Formula; Space group; System; measured; Functional; Remark; Result
Mg2AsI; No. 160; [11-20] axis strained uniaxially by -1.5%; -; PBEsol; -; average volume per atom 31 Å3/atom
Hf2RuNi; No. 123; biaxial ε∥ = -1%, (001) plane; -; PBEsol; -; "lattice constant a 3.137 Å; c lattice constant 6.442 Å; density ρ 13.53 g/cm^3; average nearest-neighbor distance 2.734 Å; minimum first-shell distance around Ru 2.756 Å; distance from ruthenium to the furthest atom in its first coordination sphere 2.756 Å"
LiAlSn2O6; No. 123; -; -; r2SCAN; -; average volume per atom 12 Å3/atom
gallium(III) antimonide; No. 119; -; GaSb (F-43m): formation enthalpy -41.86 kJ/mol (298 K); PBEsol; -; formation enthalpy 0.0 eV/atom
orthorhombic calcium difluoride; -; -; CaF2 (fluorite, Fm-3m): band gap 12.0 eV; HSE06@PBE; -; calculated E_gap 10.0 eV
Y2Ge2O5; No. 164; -; -; r2SCAN; -; calculated minimum direct band gap 1.111 eV
InSn; Pm-3m; -; -; PW91; -; "electronic DOS in a window of about ±0.2 eV centered on the Fermi energy 0.524 states/eV per atom; average Fermi velocity 12.89 10⁵ m/s; elastic constant C11 34.48 GPa; elastic constant C12 44.90 GPa; elastic constant C44 11.02 GPa"
Al3NAsSb; No. 156; in the Ga3NAsSb lattice; -; PBEsol; -; electronic DOS in a window of about ±0.4 eV centered on the Fermi energy 0.142 states/eV per atom
TiSiC2; No. 156; biaxial ε∥ = +2%, (0001) plane; -; LDA; -; lowest zone-center optical phonon frequency (negative if imaginary) 75.13 cm-1
ordered Ge0.375Si0.625; No. 25; -; -; PBEsol; -; lowest zone-center optical phonon frequency (negative if imaginary) 77.52 cm-1
TaTi3C4; Pm-3m; -; -; SevenNet-0 (machine-learned potential); -; bulk modulus K 271 GPa
elpasolite cesium sodium indium chloride; -; -; -; PBEsol; -; "lowest zone-center optical phonon frequency (negative if imaginary) 21.02 cm-1; average high-frequency dielectric constant 2.972; long-wavelength refractive index n∞ averaged over polarisation directions 1.724; birefringence (ne − no) 0.000"
PtAu; No. 187; -; -; PBEsol; -; "density ρ 20.41 g/cm^3; average nearest-neighbor distance 2.781 Å; lattice constant a 2.781 Å; c lattice constant 4.762 Å; smallest separation between any gold atom and another atom 2.781 Å"
PbCaF4; No. 166; -; -; LDA; -; harmonic mean of the directional hole effective masses 4.533 m0
ordered Al0.75Ga0.25As; No. 215; biaxial ε∥ = -1.5%, (111) plane; -; GFN1-xTB (tight binding); -; "energy difference ΔE with respect to the unstrained lattice 4.138 meV/atom; mean in-plane stress (negative in compression) -2.043 GPa"
NbWTe4; P-6m2; -; -; LDA (VWN); -; electronic DOS in a window of about ±0.2 eV centered on the Fermi energy 0.579 states/eV per atom
ordered Ta0.8Nb0.2C; No. 166; biaxial ε∥ = -1%, (0001) plane; -; PET-MAD-S 1.6 (machine-learned potential); -; "energy difference ΔE with respect to the unstrained lattice 2.445 meV/atom; mean in-plane stress (negative in compression) -3.559 GPa"
ordered Ga0.75Al0.25Sb; No. 9; -; -; PET-OMat-S (machine-learned potential); -; energy difference ΔE with respect to the Pm ordered configuration 0.032 meV/atom
LiBF4; P-43m; -; -; PBE; -; calculated E_gap 8.4 eV
ordered Cd0.25Zn0.75Se; No. 6; -; -; PBE; doubtful: it includes the strain energy of another functional's geometry; formation enthalpy -0.7 eV/atom
ordered In0.75Ga0.25Se; No. 156; biaxial ε∥ = +1%, (0001) plane; -; PET-OMAD-S+D3(BJ) (machine-learned potential); -; average volume per atom 27 Å3/atom
ordered Mg0.25Cd0.75O; No. 156; -; -; r2SCANh; -; calculated E_gap 1.3 eV
ordered W0.25Mo0.75SSe; No. 156; biaxial ε∥ = +1%, (0001) plane; -; GFN1-xTB (tight binding); doubtful: it relaxed to a cell whose proportions differ from the given one's by over 8%; calculated minimum direct band gap 0.834 eV
ordered TaWS0.5Se3.5; No. 156; -; -; PBE; doubtful: it includes the strain energy of another functional's geometry; formation enthalpy -0.7 eV/atom